Formula	Case	Method	Remark	Cr 2p3/2 BE shift from Cr with 6 bonded C neighbors in Cr(CO)6 vapor (WF of the adsorbate-free surface added) [eV]
Ir(111), with a quarter layer of O in fcc hollows (2×2)	Cr atom (in C4CrO4; bonded to 4 C, and to 3 Ir of the surface) of reacted Cr(CO)6 (split into C4CrO4 (on Ir), CO2 (with O from the slab, with no bond to the surface) and CO (on Ir)), coverage 0.98 per nm²	RPBE ΔSCF on r²SCAN+rVV10 geometries	not checked against measurements; other products may be lower; less sure for a transition metal in a compound	-2.01